[a collision-limit estimate on ωB97M-V//PBE0-D3(BJ)] gas-phase reaction SiH2 → SiH + H (remark: not checked against measurements): log10 of an upper bound on the high-pressure rate constant in s⁻¹ (200 °C) = -19.6, log10 of an upper bound on the high-pressure rate constant in s⁻¹ (300 °C) = -13.4, log10 of an upper bound on the high-pressure rate constant in s⁻¹ (400 °C) = -9.0
[harmonic transition-state theory on optB88-vdW//rev-vdW-DF2] elementary step SiHCl2* → SiHCl* + Cl* on the Si-terminated (011) surface of MnP-type RhSi (axes b < a < c) (remark: the same calculation in rev-vdW-DF2 missed its lab check on barriers): log10 of the forward rate constant in s⁻¹ (200 °C) = 12.5, log10 of the forward rate constant in s⁻¹ (300 °C) = 12.5, log10 of the forward rate constant in s⁻¹ (400 °C) = 12.6, log10 of the backward rate constant in s⁻¹ (300 °C, per site at unit coverages) = 9.4
[HSE06 on r²SCAN geometries] a-In–Ga–Zn–O with cation ratio In:Ga:Zn = 2:1:1, O atom (bonded to 2 In and 1 Ga; 3.37 Å from the defect) at an O vacancy holding one H (charge +1; as H on metal; the missing O was bonded to 2 Ga and 1 Zn; nearest metals Ga at 1.8 Å, Zn at 1.9 Å, Ga at 2.6 Å, Ga at 2.7 Å and Ga at 3.7 Å) (remark: such values missed their lab check; a learned potential made the glass; the sign means little, as η is near 1): quadrupole coupling C_Q of ¹⁷O = 4.61 MHz
[B3LYP-D4/C-PCM] the aqueous cleavage of the Si-H bond of SiHF2-H by F⁻, 3 further explicit waters, etchant at 1 mol/L, associative path (remark: this method missed its lab check): Gibbs energy rise at 25 °C (between the two points that set ωB97M-V's barrier) = 96.7 kJ/mol
[RPBE//r²SCAN+rVV10] otherwise H-terminated 4H-SiC(0001) with bilayer steps, reaction H2O(g) → OH* + H* (dissociative adsorption; OH goes to the Si atom and H to the C atom) at an atom of a step's edge and a top atom bonded to it (bare C and bare Si), surface supercell of 2.62 nm² (remark: r2SCAN+rVV10 missed its lab check on barriers): activation barrier (from the adsorbed state) = 0.26 eV, transition-state energy (relative to the separated reactants) = -0.42 eV, reverse barrier = 2.88 eV
[r²SCAN] P21/c HfO2 with 6.25% of the cations replaced by Si, -3% biaxial strain relative to the polar phase's (111) plane, lowest-energy orientation for this phase, one Hf30Si2O64 SQS cell (remark: not checked against measurements; the monoclinic phase is strongly distorted): theoretical band gap (counting any defect levels) = 4.94 eV
[r²SCAN] B4C (No. 8), point defect Si_i: Bader charge of the Si atom (defect charge +4) = 2.94 e, Bader charge of the Si atom (defect charge +2) = 2.69 e, Bader charge of the Si atom (defect charge -1) = 2.67 e
[LAK on r²SCAN geometries] amorphous-phase InGaZnO4, Zn atom (bonded to 4 O; 2.44 Å from the defect) at interstitial H (charge -1; as a hydroxyl; nearest metals Zn at 2.3 Å, In at 2.4 Å, Zn at 2.4 Å, Zn at 2.5 Å and Zn at 2.8 Å) (remark: such values missed their lab check; a learned potential made the glass; it may ionize in a larger cell; metals trap two of the electrons, and in HSE06 such forms are almost never as stable as charge +1; includes a lasting rearrangement of the glass): quadrupole coupling C_Q of ⁶⁷Zn = 23.6 MHz
[transition-state theory on optB88-vdW//r²SCAN+rVV10] bare Ru(0001), reaction Ta(NtBu)(NMe2)3 → C10H26N4Ta* + H* (by C-H scission; Ta(NtBu)(NMe2)3 = (tert-butylimido)tris(dimethylamido)tantalum) at a full inhibitor layer of (dimethylamino)trimethylsilane (bound by SiMe3(NMe2) → SiC5H14N* + ½ H2; 1.9 per nm²), 1.57 nm² cell, gas at 10 Pa (remark: not checked against measurements; an unconfirmed saddle; the inhibitors move aside, over an unknown barrier; with estimated vibrations): Arrhenius activation energy of the reaction from the adsorbed state (250 °C) = 0.92 eV, log10 of the rate constant of the reaction from the adsorbed state in s⁻¹ (250 °C) = 0.0, log10 of the reverse rate constant in s⁻¹ (250 °C) = 7.5, log10 of the reaction probability per collision (250 °C) = -14.6
[r²SCAN+rVV10] amorphous SiBCN with 8% H (modelled as Si28B24N54C8H10), reaction Si-C + HBr → Si-Br + H-C of one molecule with one Si-C bond, at one 1.93 Å bond picked for a low transition state, with the attacked Si bonded to 3 N and 1 C, and the leaving C to 2 B and 2 Si at angles of 95°, 112° and 129° to the bond (remark: the glass is a bond-switching model; this glass's gap and easiest reactions may be those of defects): zero-point correction to the energy of the molecule beside the bond before it reacts (relative to the free gas and the empty glass) = 0.05 eV, zero-point correction to the transition-state energy (relative to the free gas and the empty glass) = -0.03 eV, zero-point correction to the reaction energy (from the free gas and the empty glass) = 0.15 eV
[r²SCAN+rVV10] clean Si(001)-(2×1) with a top layer of Ge, neutral As atom on Si's site, surface supercell of 2.36 nm²: mean length of the As atom's bonds to the host (in the second atomic layer) = 2.46 Å, mean length of the As atom's bonds to the host (in the third atomic layer (between the dimer rows)) = 2.44 Å, mean length of the As atom's bonds to the host (in the third atomic layer (under a dimer row)) = 2.40 Å, mean length of the As atom's bonds to the host (in the fourth atomic layer (between the dimer rows)) = 2.44 Å, mean length of the As atom's bonds to the host (in the fourth atomic layer (under a dimer row)) = 2.41 Å, mean length of the As atom's bonds to the host (in the sixth atomic layer) = 2.42 Å
[ωB97M-V/SMD//B3LYP-D4] the second intermediate in the aqueous cleavage of the Sc-O bond of Sc(OH)2(H2O)-OSc(OH)2(H2O) (a cluster model of Sc2O3) by HF2⁻, 3 further explicit waters, etchant at 1 mol/L, a path on which the metal first binds the new group; at this point: with the bond whole and a new group other than water on the metal: Sc-O Wiberg bond order (bond to the leaving group) = 0.41, intrinsic atomic orbital charge on the central Sc = 1.38 e, intrinsic atomic orbital charge on the leaving O = -0.87 e
[r²SCAN with semicore states] In-Ga-O in the amorphous phase (In:Ga at. ratio 2:1), O atom (bonded to 3 In and 1 Ga at 1.90 to 2.45 Å), quenched structure 2, no defects (remark: such values missed their lab check; a learned potential made the glass): quadrupole coupling C_Q of ¹⁷O = 1.63 MHz
[optB88-vdW//PBE0-D3(BJ)] the gas-phase reaction CH2CHCHCCCH2 → CH2CHCCCCH + H2 (remark: not checked against measurements): reaction enthalpy at 298 K = 145.7 kJ/mol
[r²SCAN+rVV10] F-terminated Si(100)-(2×1), one F per dimer atom, etch step (*Ge)SiF3 + *Ge-F → *Ge + *Ge + SiF4(g) (SiF4 leaving, with a neighbour's F; once the site has reacted with 2 F2; Ge in place of three of the site's Si neighbours), cell area 1.18 nm² (remark: this method missed its lab check on barriers): activation barrier = 0.58 eV, reverse barrier (from the adsorbed products) = 1.09 eV
[ωB97M-V//ωB97X-D3(BJ)] gas-phase dissociation CaMe⁺ → Ca⁺ + CH3 (remark: not checked against measurements): dissociation energy at 0 K = 2.16 eV
[PBE0-D3(BJ)//ωB97X-D3(BJ)] gaseous Ir(C5Me5)(CO), name: carbonyl(pentamethylcyclopentadienyl)iridium (remark: not checked against measurements; a ground state's spin is unsure): vertical ionization energy = 6.30 eV, adiabatic ionization energy = 6.12 eV, vertical electron affinity = 1.01 eV, adiabatic electron affinity = 1.29 eV
[CCSD(T)//ωB97X-D3(BJ)] electron-impact ion-pair formation from gas-phase OsBr3 giving OsBr2⁺ and Br⁻ (remark: not checked against measurements): thermochemical threshold energy at 0 K = 8.24 eV
[r²SCAN+rVV10] a-C:H (36 at.% H, C96H54), reaction C=C + HF → C(F)-CH of one molecule with one C=C bond, at one 1.37 Å bond picked for a low product, with the attacked C bonded to 1 H and 2 C, and the double bond's other C to 3 C at angles of 108° and 127° to the bond, with the molecule beside it, before it reacts (remark: the glass is a bond-switching model): distance from the attacked C to the double bond's other C = 1.37 Å, distance from the attacked C to the molecule's F = 3.47 Å, distance from the molecule's F to the transferred H = 0.95 Å, distance from the double bond's other C to the transferred H = 5.17 Å
[transition-state theory on optB88-vdW//r²SCAN+rVV10 (no better than guessing on published processes)] bare Cu(111) as against amorphous SiO2 with 4.1 × 10¹⁴ OH/cm², initial uptake of HfCl4 after the inhibitor methanesulfonic acid (100 Pa; a layer with a one-molecule gap in each cell wherever it stays), precursor partial pressure 10 Pa (remark: r2SCAN+rVV10 missed its lab check on sticking probabilities; first steps on ideal surfaces, not a film's selectivity; one patch of a glass that a learned potential made; the slab has a lower form; this approach missed its lab check on selectivity; uptake on Cu(111) is rough; uptake on SiO2 may be too low): log10 of the uptake rate on Cu(111) over that on SiO2 (150 °C) = 0.3, log10 of the uptake rate on Cu(111) over that on SiO2 (250 °C) = 0.9
[PBE0-D3(BJ)] gaseous AlMe2(dmp), dmp: 3-dimethylaminopropyl: dipole moment = 4.10 D, HOMO energy = -6.46 eV, theoretical HOMO-LUMO gap = 6.09 eV, zero-point energy = 630.6 kJ/mol, standard entropy at 298 K = 457 J/(mol K), harmonic wavenumber of the strongest infrared band = 3030 cm-1
[HSE06 ΔSCF] a-Al2O3/β-Ga2O3(-201), Al atom (bonded to 3 O at 1.79 to 1.86 Å and 1 Al at 2.63 Å; 1.6 Å from the defect's centre; 4.7 Å into the amorphous Al2O3 from the interface) at an O vacancy (charge 0; 5.4 Å into the amorphous Al2O3 from the interface) in a stack (remark: atoms' shifts narrowly missed their lab check; one small model of the interface; the glass has partly ordered; the frozen core made Al's shifts 12% off in test molecules): core-level Al 2p binding-energy shift (relative to the same atom without the defect) = -1.29 eV
[r²SCAN+rVV10] non-crystalline TiO2 with 4.1 surface OH groups per square nanometer, reaction [C6H5N]H* + Ru(EtCp)2 → [C6H5N]Ru(EtCp)* + EtCpH (Ru(EtCp)2 = bis(ethylcyclopentadienyl)ruthenium) at a full inhibitor layer of aniline (bound by aniline + OH* → C6H6N* + H2O; 2.7 per nm²), less one molecule per cell,, supercell area of 1.46 nm² (remark: not checked against measurements; one patch of a glass that a learned potential made): reaction energy (from the separated reactants to the adsorbed products) = 0.38 eV
[r²SCAN+rVV10//rev-vdW-DF2] HBr surface species on a Mo5Si3(110) slab with silicon termination (remark: the same calculation in rev-vdW-DF2 missed its lab check on binding energies): harmonic free energy of adsorption at 10 Pa (200 °C) = 0.68 eV, harmonic free energy of adsorption at 10 Pa (300 °C) = 0.89 eV, harmonic free energy of adsorption at 10 Pa (400 °C) = 1.09 eV
[transition-state theory on r²SCAN+rVV10] β-Si3N4(0001) with 6.0 OH and 6.0 NH per nm², reaction O-H* + Hf(NMe2)4 → O-Hf(NMe2)3* + HNMe2 (Hf(NMe2)4 = tetrakis(dimethylamido)hafnium) at a full inhibitor layer of bis(dimethylamino)dimethylsilane (bound by SiMe2(NMe2)2 + H* → SiC4H12N* + C2H7N; 2.0 per nm²), less one molecule per cell,, 1.50 nm² cell, gas at 10 Pa (remark: not checked against measurements; an unconfirmed saddle; the slab has a lower form; with estimated vibrations): log10 of the prefactor of the reaction from the adsorbed state in s⁻¹ (250 °C) = 11.1, log10 of the rate constant of the reaction from the adsorbed state in s⁻¹ (250 °C) = 11.6, log10 of the reverse rate constant in s⁻¹ (250 °C) = 8.6, log10 of the reaction probability per collision (250 °C) = 0.0
[r²SCAN+rVV10] H2S on bare, buckled-dimer Si0.5Ge0.5(100) with p(2×2) periodicity, molecular adsorbate, areal density 0.82 nm⁻² (remark: this method missed its lab check; one random arrangement of the alloy; at best metastable, as a reacted form is lower in r2SCAN+rVV10): adsorption energy (negative if bound) = -0.99 eV
[ωB97M-V//ωB97X-D3(BJ)] gas-phase dissociative electron attachment e⁻ + Ta(NtBu)(OH) → Ta(OH) + NtBu⁻ (remark: not checked against measurements; spin-contaminated): thermochemical threshold energy at 0 K = 5.68 eV
[HSE06 on r²SCAN+rVV10 geometries] non-polar orthorhombic (Pbcn) HfO2 with uncompensated vacancies on 1.56% of the O sites, no applied stress or strain, modeled with a Hf32O63 cell (remark: not checked against measurements): energy relative to the polar Pca21 phase = 14.1 meV per formula unit
[r²SCAN+rVV10] Al0.67Sc0.33N (wurtzite), Zn content 4.17% and Si content 4.17% of cation sites, σ = 0, single SQS configuration, Al28Sc16Si2Zn2N48: density = 3.507 g/cm³, effective polar phonon frequency (perpendicular to c) = 605 cm-1, effective polar phonon frequency (along c) = 488 cm-1
[r²SCAN + spin-orbit coupling] YPd2Si2 (I4/mmm) (remark: not checked against measurements): ballistic conductance per area (across the (001) plane) = 0.816 ×10¹⁵ S/m², ballistic conductance per area (across the (100) plane) = 0.557 ×10¹⁵ S/m², ballistic conductance per area (across the (110) plane) = 0.543 ×10¹⁵ S/m², ballistic conductance per area (across the (101) plane) = 0.619 ×10¹⁵ S/m², ballistic conductance per area (across the (111) plane) = 0.568 ×10¹⁵ S/m², ballistic conductance per area (mean over all planes) = 0.661 ×10¹⁵ S/m²
[r²SCAN + spin-orbit coupling + Boltzmann transport with a constant mean free path] Rh2As (Fm-3m), r2SCAN structure (remark: the same calculation in r2SCAN missed its lab check): apparent carrier density from the size of the mean Hall coefficient at 295 K = 2.25 ×10²² cm⁻³, Hall mobility at 295 K per nm of mean free path = 2.67 cm²/(V s)
[ωB97M(2)//PBE0-D3(BJ)] gas-phase reaction Ir(C5Me5)(chd) + NH3 → Ir(NH2)(chd) + C5Me5H, chd: 1,3-cyclohexadiene (remark: not checked against measurements; the saddle lies below the separated products; the barrier from the reactants' complex may be much higher): activation enthalpy at 298 K (one step, from separated reactants) = 186.8 kJ/mol